Simulation summary

r²SCAN+rVV10 run on amorphous (In0.75Ga0.25)2O3 (remark: a learned potential made the glass) finished: harmonic vibrational heat capacity per unit mass at 100 K = 0.173 kJ/(kg K), harmonic vibrational heat capacity per unit mass at 150 K = 0.250 kJ/(kg K), harmonic vibrational heat capacity per unit mass at 200 K = 0.309 kJ/(kg K), harmonic vibrational heat capacity per unit mass at 250 K = 0.352 kJ/(kg K), harmonic vibrational heat capacity per unit mass at 300 K = 0.383 kJ/(kg K), harmonic vibrational heat capacity per unit mass at 400 K = 0.422 kJ/(kg K)
r2SCAN run on amorphous Fe–Nb–Ge–B (69 at.% Fe, 7 at.% Nb, 6 at.% Ge and 18 at.% B) (remark: a learned potential made the glass) finished: harmonic vibrational heat capacity per unit mass at 500 K = 0.457 kJ/(kg K), harmonic vibrational heat capacity per unit mass at 600 K = 0.465 kJ/(kg K)
r²SCAN+rVV10 run on amorphous tantalum niobium oxide (Ta0.55Nb0.45O2.5) (remark: a learned potential made the glass; the cells have voids) finished: harmonic vibrational heat capacity per unit mass at 100 K = 0.154 kJ/(kg K), harmonic vibrational heat capacity per unit mass at 150 K = 0.226 kJ/(kg K), harmonic vibrational heat capacity per unit mass at 200 K = 0.282 kJ/(kg K), harmonic vibrational heat capacity per unit mass at 250 K = 0.324 kJ/(kg K), harmonic vibrational heat capacity per unit mass at 300 K = 0.356 kJ/(kg K), harmonic vibrational heat capacity per unit mass at 400 K = 0.398 kJ/(kg K)
r²SCAN+rVV10 run on amorphous Al-Mg-O-N (cation ratio Al:Mg = 68:32, N/(N+O) = 0.17) (remark: a learned potential made the glass) finished: harmonic vibrational heat capacity per unit mass at 500 K = 1.03 kJ/(kg K), harmonic vibrational heat capacity per unit mass at 600 K = 1.09 kJ/(kg K)